gaseous PdMe2(PMe3) (name: dimethyl(trimethylphosphine)palladium) was studied in ωB97X-D3(BJ), where its minimum center–ligand bond length r(Pd–C) equals 2.011 Å, its longest center-to-ligand Pd–C distance equals 2.030 Å, its distance between Pd and P equals 2.327 Å, its angle between two Pd–C bonds equals 87 deg, its θ_min(C–Pd–P) equals 93 deg and its largest ∠C–Pd–P equals 180 deg.